Calculated properties

Within r2SCAN, Sc7B10S2 (No. 187) is found to have a ρph(300 K) along the best-conducting direction (r2SCAN, SOC-corrected where applicable) of 12.90 micro-ohm cm.
Within HSE06, Li2Nb4O11 (No. 167) (remark: without LO-TO splitting) is found to have a highest Γ-point phonon frequency of 888 cm^-1.
Within a learned potential, on a structure that the potential relaxed and DFT didn't, Pt2ReO4 (No. 12) is found to have a volume of the MLFF-optimized structure without DFT optimization of 11.76 Å3/atom, an energy of formation ΔEf from a machine-learned interatomic potential at the geometry optimized with that potential rather than DFT of -0.878 eV atom⁻¹ and a ML-potential decomposition energy (negative if stable, structure relaxed by the potential and not by DFT) of 152 meV per atom.
Within Boltzmann transport with scattering in proportion to the density of states (r2SCAN's bands fitted to HSE06's, with spin-orbit coupling), Tl4SnTe3 (No. 140) (temperature: 600, bands: hse06, doping: 21) is found to have a thermopower at 600 K for hole doping of 10²¹ cm⁻³ in the DOS scattering model of -7 uV/K.